Computed values

an O vacancy near the interface of amorphous La2O3 on amorphous SiO2, 5.9 Å into the amorphous SiO2 from interface 1, total charge 0, reaction: Si-Si + H2 → Si-H + H-Si by HSE06 + transition-state theory with a kT/h prefactor (remark: one path at one site in one model; not checked against measurements) → base-10 logarithm of the zero-point-corrected forward rate in s⁻¹ at 125 °C -13.1, base-10 logarithm of the zero-point-corrected forward rate in s⁻¹ at 400 °C -2.2, log10 of the ZPE-corrected reverse rate constant in s⁻¹ at 125 °C -18.5, log10 of the ZPE-corrected reverse rate constant in s⁻¹ at 400 °C -5.5
Ge•(Si₂Ge) dangling bond near the relaxed Si₀.₂₅Ge₀.₇₅(001)/SiO₂ boundary, 0.9 Å into the Si0.25Ge0.75 from interface 1, total charge -1, reaction: Ge-H + H in a bond of the channel → bare Ge + H2 by r2SCAN + transition-state theory with a kT/h prefactor (remark: one path at one site in one model; the bonds that change differ from those named; the same calculation in HSE06 missed its lab check) → base-10 logarithm of the zero-point-corrected forward rate in s⁻¹ at 125 °C 8.6, base-10 logarithm of the zero-point-corrected forward rate in s⁻¹ at 400 °C 10.6, log10 of the ZPE-corrected reverse rate constant in s⁻¹ at 125 °C 2.5, log10 of the ZPE-corrected reverse rate constant in s⁻¹ at 400 °C 7.0